Calculated properties

According to r²SCAN on r²SCAN+rVV10 geometries, a surface Si atom (bonded to 4 O, and to Cl of the adsorbate; 1.5 Å below the adsorbate-free surface's top heavy atom) beside intact adsorbed MoOCl4 on dried amorphous SiO2 surface with strained, exposed Si and a free OH density of 1.4 nm⁻² (coverage 0.69 per nm²) (remark: one small patch, and a learned potential made the glass; the surface is metastable, as it has a lower form; at best metastable, as a reacted form is lower) has a Bader charge of Si (ground state) of 3.18 e and a Bader charge of Si (with the core hole, counting its charge) of 3.15 e.
According to r²SCAN+rVV10, initially bare cubic TaN(100), after adsorbing 5.2 F per nm² (0.77 nm² cell) (remark: r2SCAN+rVV10's magnetism here may be an artefact; the starting surface has a lower form) has a mean Bader charge before the modification (surface Ta bonded to 1 F of the added atoms) of 1.90 e, a mean Bader charge after the modification (surface Ta bonded to 1 F of the added atoms) of 2.39 e, a mean length of the intact back bonds to N before the modification (surface Ta bonded to 1 F of the added atoms) of 2.189 Å and a mean length of the intact back bonds to N after the modification (surface Ta bonded to 1 F of the added atoms) of 2.203 Å.